Calculated properties

According to PBEsol, TiAgZnGa in P4mm has a C13 of 103.6 GPa, a C33 of 146.4 GPa, a C44 of 69.57 GPa, an intraband plasma frequency ω_p (isotropic average) of 4.370 eV, a basal-plane Drude plasma energy ħω_p of 4.404 eV and a Drude ħω_p (c-axis component) of 4.301 eV.

According to HISS, B4P2AsSb in P-4m2 has a C13 of 73.48 GPa, a C33 of 322.9 GPa, a C44 of 166.6 GPa, a Poisson's ratio (Voigt–Reuss–Hill average) of 0.139, a Vickers hardness predicted by an empirical model of 22.31 GPa and a longitudinal sound velocity v_l (polycrystalline) of 8.659 km s⁻¹.